Simulation summary

Calculations on a (001) slab of anti-ThCr2Si2-type La₂BiO₂ (terminated by half a layer of Bi, with La beneath) with r2SCAN meta-GGA yield an electron work function of 5.18 eV.

With r2SCAN meta-GGA, we obtain for Cu and Mn on each other's sites in MnCu3 (Pm-3m) (charge: 0) an energy required to interchange two atoms on nearby lattice sites of -0.20 eV.

With HSE06 hybrid DFT, we obtain for the (10-11) surface of Mg3BiSb (P3m1) (ending in Mg over Bi, from the bulk band edges) an electron affinity of 3.30 eV.

With HSE06 hybrid DFT, we obtain for the (001) surface of CsTi2Cl7 (P21/m) (ending in CsCl3 over Ti2Cl, from the bulk band edges) an ionization energy of 6.39 eV.

Calculations on substitutional phosphorus on the selenium site in PtSnSe (Pca2₁) with HSE06 hybrid DFT yield a (0/1-) acceptor level above the valence band of 0.00 eV and a (0/1-) acceptor level below the conduction band of 0.64 eV.

Calculations on substitutional nitrogen on the sulfur site in Tl₂SiS₃ (P-1) (Wyckoff 2i, x = 0.48, y = 0.75, z = 1.0, growth conditions giving the defect its lowest formation energy) with r2SCAN+rVV10 with HSE06 band edges (remark: further charges may be stable) yield a ΔHf (EF = E_VBM + Eg/2) of 1.51 eV.

With r2SCAN meta-GGA, we obtain for a (211) slab of Nb₃Ga₂ (P4/mbm) (terminated by half a layer of Nb, with Nb and 2 Ga beneath) an electron work function of 4.35 eV.

With HSE06 hybrid DFT, we obtain for the (010) surface of BaMgMnF7 (P21/c) (ending in 2 F over BaF, from the bulk band edges) an electron affinity of 3.68 eV.

With r2SCAN with HSE06 band edges, we obtain for substitutional titanium on the tantalum site in KNaNdTaO₅ (P4/nmm) a no. of unpaired e⁻ (charge +1) of 0.00, a no. of unpaired e⁻ (charge 0) of 1 and a no. of unpaired e⁻ (charge -1) of 0.00.

With r2SCAN meta-GGA, we obtain for a (001) slab of LaCuNb₂O₇Br (P4/mmm) (terminated by half a layer of CuBr, with O beneath, from the bulk band edges) an electron affinity of 6.38 eV.

Calculations on a (10-11) slab of ordered Hf₀.₂₅Zr₀.₇₅Ru (R-3m) (terminated by half a layer of Hf, with Ru beneath) with r2SCAN meta-GGA yield an electron work function of 3.44 eV.

With PBE0, we obtain for a complex of substitutional yttrium on the aluminum site and substitutional carbon on the aluminum site in α-Al₂O₃ a (2+/1+) double donor level above the valence band of 1.17 eV, a (1+/0) donor level above the valence band of 5.07 eV and a (0/1-) acceptor level above the valence band of 5.28 eV.

With r2SCAN with HSE06 band edges, we obtain for Zr vacancy in HfZrO4 (Cmmm) a no. of unpaired e⁻ (charge +1) of 1, a no. of unpaired e⁻ (charge 0) of 2, a no. of unpaired e⁻ (charge -1) of 1, a no. of unpaired e⁻ (charge -2) of 0.00 and a no. of unpaired e⁻ (charge -4) of 0.00.

Calculations on a (100) slab of MnSc₂O₄ (Fd-3m) (terminated by half a layer of Mn, with 2 O beneath, from the bulk band edges) with r2SCAN+U yield an electron affinity of 1.61 eV.

Calculations on a titanium vacancy in TiS₃ (P2₁/m) (under the most favorable growth conditions for the defect) with r2SCAN+rVV10 with HSE06 band edges yield a defect formation energy at the valence band maximum (q = -1) of 3.08 eV and a defect formation energy at the valence band maximum (q = -2) of 3.80 eV.

Calculations on substitutional nitrogen on the oxygen site in BaNdGaO₄ (P2₁2₁2₁) (4a position with (x, y, z) = (0.16, 0.75, 0.47)) with HSE06 hybrid DFT (remark: 4f levels left out) yield a (3+/2+) triple donor level above the valence band of 0.72 eV, a (3+/2+) triple donor level below the conduction band of 4.75 eV, a (0/1-) acceptor level above the valence band of 2.15 eV and a (0/1-) acceptor level below the conduction band of 3.33 eV.

Calculations on chlorine interstitial migration in zinc-blende GaP (singly positive) with r2SCAN meta-GGA yield a migration barrier in all three dimensions of 1.14 eV.

With r2SCAN meta-GGA, we obtain for a complex of substitutional sodium on the magnesium site and substitutional nitrogen on the oxygen site in MgO (Fm-3m) an E(d = 3.64 Å) − E(nearest pair) for q = -2 (lowest found) of -0.59 eV and an E(d = 4.7 Å) − E(nearest pair) for q = -2 (lowest found) of -0.59 eV.

With r2SCAN+rVV10 with HSE06 band edges, we obtain for an antimony vacancy in kermesite (Sb₂OS₂) (2i site at (0.33, 0.85, 0.59)) (remark: further charges may be stable) a (1+/3-) transition level above the valence band of 1.07 eV and a (1+/3-) transition level below the conduction band of 0.88 eV.

With HSE06 hybrid DFT, we obtain for substitutional tungsten on the niobium site in KLi₄NbO₅ (P-1) a (1+/0) donor level above the valence band of 3.91 eV, a (1+/0) donor level below the conduction band of 1.68 eV, a (0/1-) acceptor level above the valence band of 4.96 eV and a (0/1-) acceptor level below the conduction band of 0.63 eV.

Calculations on akimotoite (MgSiO3) (R-3) with r2SCAN meta-GGA yield a shortest Si–O bond length of 1.76 angstrom and a shortest Mg–O bond length of 1.99 angstrom.

With r2SCAN+rVV10, we obtain for Ca₂CuAl (R3m) an energy cost of exfoliation per unit area (ΔE_exf) of 42.7 meV Å⁻², an exfoliation energy of 170 meV atom⁻¹, a Fermi-level DOS of the isolated layer of 0.55 per eV per atom, a monolayer work function of 2.76 eV and a geometric thickness of one layer (without vdW radii) of 3.64 angstrom.

With r2SCAN meta-GGA, we obtain for an isolated Ba impurity in TaW₇ (Im-3m) (remark: it replaces W) an enthalpy of solution at saturation of 7.39 eV and a change in volume on solute incorporation of 8.0 Å³ per solute atom.

Calculations on a native lanthanum interstitial in LaV₃O₉ (P2₁/m) with r2SCAN with HSE06 band edges (remark: further charges may be stable) yield a spectral width of the emission at T = 300 K (h⁺ capture, initial q = +2) of 0.45 eV.

With r2SCAN meta-GGA, we obtain for a self-trapped hole (STH) in InO (I4/mmm) (remark: no self-trapped carrier was found) an EST of 0.00 eV.

With r2SCAN meta-GGA, we obtain for a (100) slab of Mg₂CoRh₅B₂ (P4/mbm) (Rh-terminated, with Mg beneath) a local moment on the cobalt atoms nearest the surface of 2.27 μ_B.

Calculations on a (101) slab of Sc₂Rh₅P₂ (P4/mmm) (P-terminated, with 2 Rh beneath) with r2SCAN meta-GGA yield an electron work function of 4.48 eV.

With r2SCAN+rVV10, we obtain for HgGeBr₄ (C2/m) an energy above the convex hull of 59 meV atom⁻¹, a cohesive energy (E_coh) of 2.31 eV/atom, a density of 5.61 g/cc and a formation energy E_f calculated with spin–orbit coupling (SOC) of -0.519 eV/atom.

With r2SCAN meta-GGA, we obtain for an isolated La impurity in WGe₂ (Pnma) (remark: it replaces W) an enthalpy of solution at saturation of 4.68 eV and a change in volume on solute incorporation of 23.6 Å³ per solute atom.

With r2SCAN with HSE06 band edges, we obtain for substitutional magnesium on the erbium site in ErMoO₄F (P2₁/c) (remark: further charges may be stable; 4f levels left out) a (0/1-) acceptor level above the valence band of 1.48 eV and a (0/1-) acceptor level below the conduction band of 3.76 eV.

Calculations on a (100) slab of Pb₂NbO₂(SeO₃)₂Cl (P2₁) (O-terminated, with Se beneath) with r2SCAN meta-GGA yield an outward shift δz of outer O atoms with respect to mid-slab of -0.41 angstrom.

Calculations on the (111) surface of Ca2BiO4 (Fd-3m) (ending in 1.5 O (out of 4 O) over Bi, from the bulk band edges) with r2SCAN meta-GGA yield an ionization energy of 4.59 eV.